| compound | space group | case | theory | remark | result |
|---|---|---|---|---|---|
| MgLaY | - | (100) film, thickness t ≈ 8 Å | r2SCAN | - | electron work function 2.88 eV |
| TiAl$_2$ | P6$_3$/mmc | neutral Ti vacancy (V$_{\mathrm{Ti}}$), simulation box of 36 atoms | HSE06 | - | density of electronic states g(E) within roughly 0.4 eV on either side of the Fermi level 0.336 states/eV per atom |
| Nb2Co7 | C2/m | (001) surface, 11.7 Å film | HSE06 | - | computed band gap 0.00 eV |
| PdNb$_2$S$_2$Se$_4$ | C2/m | neutral O interstitial defect (O$_{\mathrm{i}}$), simulation box of 27 atoms | TM | - | density of electronic states g(E) within roughly 0.4 eV on either side of the Fermi level 0.192 states/eV per atom |
| Sc2InN3 | P4/nmm | - | HSE06 | - | computed E$_g$ (direct) 1.280 eV |
| Ir$_5$CuAl$_4$(110) surface | P4/mmm | 8.4 Å thick | HISS | - | density of electronic states g(E) within roughly 0.2 eV on either side of the Fermi level 0.381 states/eV per atom |
| InHf$_5$N$_4$ | C2/m | - | r2SCAN | - | mean Hf–neighbor distance (3 nearest neighbors) 2.262 Å |
| V$_6$W$_5$Mo(001) surface | Immm | 6.4 Å thick | HSE06 | - | electron work function 5.03 eV |
| Ni$_7$Al$_3$ | C2/m | neutral Al vacancy (V$_{\mathrm{Al}}$) (next to 2 Al and 10 Ni), 30-atom host supercell, Ni-rich regime | LDA | doubtful: it includes the strain energy of another functional's geometry | formation enthalpy 1.91 eV |
| CsKZnSn(010) surface | Ama2 | 12.3 Å thick | r2SCAN | - | IP 2.22 eV |
| Ca$_2$HfTaN$_4$ | P2/m | neutral Hf vacancy (V$_{\mathrm{Hf}}$), 32-atom simulation cell, with respect to the elemental phases | HSE06 | doubtful: it includes the strain energy of another functional's geometry | formation enthalpy 4.38 eV |
| Sc$_4$AgCu$_2$Zn | R$\bar{3}$m | - | r2SCAN | - | density of electronic states g(E) within roughly 0.4 eV on either side of the Fermi level 0.752 states/eV per atom |
| Al$_2$NP(110) surface | Pmc2$_1$ | 9.0 Å thick | PBEsol | - | IP 5.38 eV |
| Hf5Ru4Ni | P4/mmm | (110) surface, 9.0 Å film | MACE-MPA-0 (machine-learned potential) | - | surface energy per unit area 1.90 J m-2 |
| Sc$_8$BiSb$_3$S$_4$ | Fmm2 | - | r²SCAN+SOC | - | density of electronic states g(E) within roughly 0.4 eV on either side of the Fermi level 0.473 states/eV per atom |
| FrCoF$_3$ | P6$_3$/mmc | Co-site Cu (Cu$_{\mathrm{Co}}$), 1 out of 6 | r²SCAN+rVV10 | doubtful: the run may have ended in a false, metastable or unconverged electronic or spin state | highest spin magnetic moment among all atomic sites 2.765 μ_B |
| Cd5Zn2STe6 | P1 | neutral S-on-Te antisite (site 1 of 6), 28-atom cell, from the pure elements | HSE06 | doubtful: it includes the strain energy of another functional's geometry | formation enthalpy -0.34 eV |
| Ti5TaIn4 | P4/mmm | (110) surface, 8.3 Å film | r2SCAN | - | average distance from each atom to its closest neighbor 2.877 Å; geometric slab thickness excluding atomic radii 6.721 Å; minimum atomic pair distance r$_{min}$ 2.756 Å |
| Pb$_3$SeTe$_2$(001) surface | Immm | 20.1 Å thick | SevenNet-0 (machine-learned potential) | - | surface energy per unit area 0.21 J m-2 |
| BaNi2Si | - | (100) film, about 10 Å thick, with La for the outermost Ba | optPBE-vdW | - | electron work function 3.67 eV |
| AgCu$_2$ | - | (11-20) film, slab thickness ca. 8 Å, Miller indices {211} in the underlying cubic lattice, Rh substitution at the outermost Ag positions | PBEsol | - | average distance from each atom to its closest neighbor 2.523 Å; vertical distance between the top and bottom atoms 7.277 Å; d$_{NN}$ between a substituted site and the rest of the film 2.482 Å |
| CsTl4I5 | Immm | (100) surface, 9.9 Å film | PET-OMat-S (machine-learned potential) | - | surface energy per unit area 0.09 J m-2 |
| BiSb$_3$SeTe$_5$ | Cm | sheet, 2-layer | r²SCAN+D3(BJ) | - | hole eff. mass (directional harmonic avg.) 0.658 m_e |
| pyrite-type PbO$_2$ | - | Pb-site Ru (Ru$_{\mathrm{Pb}}$), 1 out of 8 | AM05 | doubtful: the moment doesn't fit the electron count, so bands are partly filled on this k-mesh | computed energy gap between occupied and unoccupied states 0.000 eV |